Computed values

Calculations on trigonal BaScPd₂Sb₂ (space group P3̄m1) with MACE-MPA-0 (machine-learned potential) yield a formation energy of -1.0 eV/atom.

Calculations on monoclinic BaSbAs₂ (space group C2/m) with WC (remark: doubtful: it includes the strain energy of another functional's geometry) yield a formation energy of -0.7 eV/atom.

Calculations on orthorhombic CoNi₄Cu₃ (space group Cmm2) with LDA (remark: doubtful: it includes the strain energy of another functional's geometry) yield a formation energy of 0.1 eV/atom.

With r²SCAN, we obtain for orthorhombic Pd₆AlBi (space group Amm2) a formation energy of -0.4 eV/atom.

Calculations on AgCu2In5 (space group Cm) with SOGGA (remark: doubtful: it includes the strain energy of another functional's geometry) yield a formation energy of 0.1 eV/atom.

With LDA, we obtain for Na2WBr6 (space group Fm-3m) a formation energy of -1.1 eV/atom.

Calculations on rhombohedral PdAu₆ (space group R3̄m) with r²SCAN yield a formation energy of 0.0 eV/atom.

Calculations on trigonal SnMo₃S₇Te (space group P3m1) with rev-vdW-DF2 yield a formation energy of -0.6 eV/atom.

Calculations on cubic CaPbGe₂O₆ (space group Fm3̄m) with r²SCAN yield a formation energy of -2.0 eV/atom.

Calculations on tetragonal Ti₈AgPdZn₂ (space group I4/mmm) with PBEsol yield a formation energy of -0.2 eV/atom.

Calculations on tetragonal CaMgGa₂Al (space group I4̄m2) with HSE06 (remark: doubtful: it includes the strain energy of another functional's geometry) yield a formation energy of -0.4 eV/atom.

Calculations on CsHTe (space group P21/m) with HSE06 yield a formation energy of -0.6 eV/atom.

Calculations on trigonal Ta₂HfSiC₄ (space group P3m1) with HSE06 yield a formation energy of -0.1 eV/atom.

Calculations on hexagonal W₂Fe₃Sb (space group P6₃/mmc) with r²SCAN (remark: doubtful) yield a formation energy of 0.3 eV/atom.

Calculations on tetragonal Co₂AuCuN (space group P4/mmm) with PET-OMat-S (machine-learned potential) (remark: not the ground state) yield a formation energy of 0.1 eV/atom.

With r²SCAN+D3(BJ), we obtain for monoclinic C₄H₃OsO₄P (space group Cc) a formation energy of -0.5 eV/atom.